Q: What does r2SCAN give for CaFe2O4-type calcium gallate?
A: The net magnetization is 0.00 μ_B/atom.

Task: estimate the r2SCAN result for TiNbRu2 (R-3m).
Answer: volumetric mass density 9.43 g/cm3, cohesion energy 6.45 eV per atom and density of states at the Fermi energy 0.947 per eV per atom

Task: estimate the r²SCAN with the gap of HSE06, with independent particles result for double perovskite bismuth iron chromium oxide.
Answer: extinction coefficient κ of the film at a wavelength of 248 nm 0.53 and Re(ñ) of the film at 248 nm 3.06

Task: estimate the r²SCAN+U result for hexagonal MgMnGe3O8 (P6_3mc, no. 186).
Answer: volumetric mass density 5.09 g/cm3 and decomposition energy (negative if stable) 65 meV/atom